CaWO4 (P2/c) by LAK (remark: doubtful: it includes the strain energy of another functional's geometry) => structural energy difference relative to the I41/a form 44.84 meV atom⁻¹
PbWO4 (Cmcm) by r2SCAN (remark: doubtful: two programs disagree under PBEsol) => structural energy difference relative to the I41/a form 67.72 meV atom⁻¹
scheelite-type barium tungstate (#88), started as C2/c by LDA => structural energy difference relative to the I41/a form 0.010 meV atom⁻¹
SrWO4 (P2/c) by r2SCAN (remark: doubtful: it includes the strain energy of another functional's geometry) => structural energy difference relative to the I41/a form 62.32 meV atom⁻¹